First-principles data

Task: estimate the DFT (PBEsol) result for BaAgPdZn2 in F222 (remark: doubtful: a label or description may not fit the structure that was computed).
Answer: mixing enthalpy with respect to I4/mmm BaAg2Zn2 and I4/mmm BaPd2Zn2 16.43 meV atom⁻¹